We ran transition-state theory on optB88-vdW//r²SCAN+rVV10 on the reaction O-[C4H12NSi]* + Ru(EtCp)(dmpd) → O-Ru(EtCp)* + [C4H12NSi]dmpd (Ru(EtCp)(dmpd) = (2,4-dimethylpentadienyl)(ethylcyclopentadienyl)ruthenium) at a full inhibitor layer of bis(dimethylamino)dimethylsilane (bound by SiMe2(NMe2)2 + H* → SiC4H12N* + C2H7N; 2.1 per nm²) on a-SiO2 slab with 4.1 surface OH per nm² (A = 1.45 nm², P = 10 Pa) (remark: not checked against measurements; from a constrained structure, not a true saddle; one patch of a glass that a learned potential made; the final products' energy is unknown; the slab has a lower form; with estimated vibrations) and found that its log10 of the net rate per site in s⁻¹, ignoring competing reactions (150 °C) is -36.6, its log10 of the net rate per site in s⁻¹, ignoring competing reactions (250 °C) is -29.9 and its log10 of the net rate per site in s⁻¹, ignoring competing reactions (350 °C) is -25.3.
When a threefold-coordinated Si with two O and one Si neighbours and an unpaired dangling bond, near the SiO2/Si(001) interface (model 2) (0.9 Å into the amorphous SiO2 from interface 1, total charge 0, reaction: Si-H + HF → Si-F + H2) is calculated with r²SCAN+rVV10 (remark: one path at one site in one model; not checked against measurements), the energy of the transition state relative to the neutral passivated site alone and HF in the gas is 0.94 eV, the energy of the final state relative to the neutral passivated site alone and HF in the gas is -1.64 eV and the reaction energy from separated reactants to separated products is -1.52 eV.
When an O atom (neighbours Ga at 1.81 Å (which has 3 O), Ga at 1.89 Å (4 O), Ga at 1.97 Å (6 O); 2.83 Å from the defect) at an O vacancy (charge 0; the missing O was bonded to 3 Ga; nearest metals Ga at 1.3 Å, Ga at 1.8 Å, Ga at 1.9 Å, Ga at 3.2 Å and Ga at 3.4 Å) in amorphous Ga2O3 is calculated with r²SCAN (remark: not checked against measurements; a learned potential made the glass; includes a lasting rearrangement of the glass; with the core hole its sign may differ), the initial-state O 1s binding-energy shift (relative to its element's mean in the defect-free film) is -0.41 eV and the initial-state O 1s binding-energy shift (relative to the same atom without the defect) is -1.21 eV.
We ran r²SCAN on an In atom (bonded to 6 O; 2.64 Å from the defect) at interstitial H (charge -1; as H on metal; nearest metals Ga at 1.5 Å, Ga at 2.5 Å, In at 2.6 Å, In at 3.0 Å and In at 3.1 Å) in a-InGaZnO (In:Ga:Zn = 2:2:1) (remark: such values missed their lab check, which had only other elements; a learned potential made the glass; usually not the lowest form at this charge; includes a lasting rearrangement of the glass; the sign means little, as η is near 1) and found that its quadrupole coupling C_Q of ¹¹⁵In is -155 MHz and its field-gradient asymmetry η is 0.91.
When the reaction Ta(NMe2)5 → Ta(NMe2)4* + NMe2* (Ta(NMe2)5 = pentakis(dimethylamido)tantalum) at a full inhibitor layer of (dimethylamino)trimethylsilane (bound by SiMe3(NMe2) → SiC5H14N* + ½ H2; 1.9 per nm²) on bare ruthenium(0001) (1.57 nm² of surface per supercell) is calculated with r²SCAN+rVV10 (remark: the inhibitors move aside, over an unknown barrier), the reacting Ta-N distance at the transition state is 3.12 Å and the reacting N-Ru distance at the transition state is 2.37 Å.
We ran r²SCAN ΔSCF on an In atom (with a share of the trapped electrons; neighbours O at 2.12, 2.16, 2.29 and 2.34 Å; nearest metal In at 2.75 Å; 3.36 Å from the defect) at interstitial H (charge -1; as a hydroxyl; nearest metals Zn at 2.4 Å, Ga at 2.4 Å, Zn at 2.5 Å, In at 2.7 Å and In at 2.8 Å) in amorphous InGaZnO4 (remark: not checked against measurements; a learned potential made the glass; metals trap two of the electrons, and in HSE06 such forms are almost never as stable as charge +1; without the cell's charged background, about 0.2 eV higher per unit of positive charge) and found that its core-level In 3d binding-energy shift (relative to its element's mean in the defect-free film) is -0.42 eV.
We ran r²SCAN on H_i near the amorphous SiO2/amorphous InGaZnO4 interface, model 2 (depth of 3.1 Å in amorphous InGaZnO4 from interface 1, 1 O neighbor(s) in charge state +1, 1 Zn neighbor(s) in charge state -1, E_F = E_VBM of a-InGaZnO4, referenced to molecular H2) (remark: one site in one model; not checked against measurements) and found that its formation energy (charge +1) is -2.17 eV.
When the reaction [C6H13S]* + Ru(tmm)(CO)3 → [C6H13S]Ru(tmm)(CO)2* + CO (Ru(tmm)(CO)3 = tricarbonyl(trimethylenemethane)ruthenium) at a full inhibitor layer of hexanethiol (bound by HexSH → C6H13S* + ½ H2; 6.1 per nm²) on bare copper(111) (1.48 nm² of surface per supercell) is calculated with r²SCAN+rVV10 (remark: not checked against measurements; a structure isn't fully relaxed; from a constrained structure, not a true saddle; its electronic state is in doubt), the transition-state energy (relative to the separated reactants) is 9.03 eV and the activation barrier (from the adsorbed state) is 9.34 eV.